Calculations on TiAuAl (F-43m, no. 216) with r²SCAN yield a modulus of rigidity of 61 GPa and a modulus of elasticity of 159 GPa.
Calculations on Rb2Na4O3 (P-3m1, no. 164) with r2SCAN+rVV10 yield a modulus of rigidity of 14 GPa and a modulus of elasticity of 35 GPa.
Calculations on Ni2Pd5Pt5Si6 (Amm2) with PBE yield a modulus of rigidity of 57.1 GPa and a modulus of elasticity of 156 GPa.
With r²SCAN, we obtain for LuAg2 (I4/mmm, no. 139) a modulus of rigidity of 38 GPa and a modulus of elasticity of 101 GPa.
With r²SCAN, we obtain for KPd2Ge2 (I4/mmm, no. 139) a modulus of rigidity of 22 GPa and a modulus of elasticity of 55 GPa.
Calculations on CdNi3S4 (Pm-3n, no. 223) with r²SCAN yield a modulus of rigidity of 35 GPa and a modulus of elasticity of 95 GPa.
With r²SCAN, we obtain for Pd5HgP (P4/mmm) a modulus of rigidity of 49 GPa and a modulus of elasticity of 133 GPa.
With r²SCAN, we obtain for LiEuSb (P-6m2) a modulus of rigidity of 26.7 GPa and a modulus of elasticity of 64 GPa.
Calculations on PdAuSb4 (P2/m, no. 10) with r²SCAN yield a modulus of rigidity of 31 GPa and a modulus of elasticity of 82 GPa.
Calculations on Mo4CoB3 (I4/mcm, no. 140) with PBE yield a modulus of rigidity of 149 GPa and a modulus of elasticity of 383 GPa.
Calculations on KPtAs (P-6m2, no. 187) with r²SCAN yield a modulus of rigidity of 15 GPa and a modulus of elasticity of 41 GPa.
With r²SCAN, we obtain for TlLaHf2S6 (C2/m) a modulus of rigidity of 17 GPa and a modulus of elasticity of 42 GPa.
With r²SCAN, we obtain for FeNiGe (Cmcm, no. 63) a modulus of rigidity of 65 GPa and a modulus of elasticity of 170 GPa.
Calculations on Pd7Ga3 (C2/m, no. 12) with PBE yield a modulus of rigidity of 50.7 GPa and a modulus of elasticity of 137 GPa.
With r²SCAN, we obtain for YAu2Si2 (I4/mmm, no. 139) a modulus of rigidity of 49 GPa and a modulus of elasticity of 130 GPa.
With r²SCAN, we obtain for RbNa2BO3 (Pmmn, no. 59) a modulus of rigidity of 22 GPa and a modulus of elasticity of 59 GPa.
Calculations on SrVTcB6 (Imm2, no. 44) with r²SCAN yield a modulus of rigidity of 157 GPa and a modulus of elasticity of 378 GPa.
With r²SCAN, we obtain for NaYF4 (I41/amd) a modulus of rigidity of 35 GPa and a modulus of elasticity of 88 GPa.
Calculations on EuGdN2 (P4/nmm) with r²SCAN yield a modulus of rigidity of 84 GPa and a modulus of elasticity of 211 GPa.
With PBE, we obtain for YIr2B2 (Fddd, no. 70) a modulus of rigidity of 47.4 GPa and a modulus of elasticity of 132 GPa.
Calculations on Zr2Ta2Os7Ga3 (R-3m, no. 166) with r²SCAN yield a modulus of rigidity of 114 GPa and a modulus of elasticity of 298 GPa.
With r²SCAN, we obtain for ScAg2 (I4/mmm, no. 139) a modulus of rigidity of 40 GPa and a modulus of elasticity of 106 GPa.
With PBE, we obtain for Ta3B4 (Immm, no. 71) a modulus of rigidity of 210.7 GPa and a modulus of elasticity of 511 GPa.
With r²SCAN, we obtain for kappa-Co3AlC (Pm-3m) a modulus of rigidity of 122.3 GPa and a modulus of elasticity of 310 GPa.
With r2SCAN+rVV10, we obtain for Rb3CuSnO5 (P2_1/m, no. 11) a modulus of rigidity of 20 GPa and a modulus of elasticity of 50 GPa.
Calculations on IrSbS (Pca2_1, no. 29) with r²SCAN yield a modulus of rigidity of 98 GPa and a modulus of elasticity of 242 GPa.
With r²SCAN, we obtain for CaFeSi (P4/nmm) a modulus of rigidity of 43 GPa and a modulus of elasticity of 106 GPa.
With r2SCAN+rVV10, we obtain for VSi2O6 (P-1, no. 2) a modulus of rigidity of 25 GPa and a modulus of elasticity of 64 GPa.
With r2SCAN+rVV10, we obtain for Ba2PtTe (Fm-3m, no. 225) a modulus of rigidity of 14 GPa and a modulus of elasticity of 38 GPa.
Calculations on RbAg4Sb2 (R-3m, no. 166) with r²SCAN yield a modulus of rigidity of 14 GPa and a modulus of elasticity of 38 GPa.
Calculations on Rb3WO3F3 (R3, no. 146) with r2SCAN+rVV10 yield a modulus of rigidity of 12 GPa and a modulus of elasticity of 33 GPa.
With r²SCAN, we obtain for ScCo2Ge (Fm-3m) a modulus of rigidity of 88 GPa and a modulus of elasticity of 219 GPa.